Calculations on a Ga atom (bonded to 4 O at 1.83 to 1.90 Å) in amorphous In-Ga oxide (In:Ga = 3:1) (defect-free, quenched sample 1) with r2SCAN (remark: such values missed their lab check; a learned potential made the glass) yield a NQCC C_Q for Ga-71 of 35.2 MHz and an EFG tensor asymmetry of 0.18.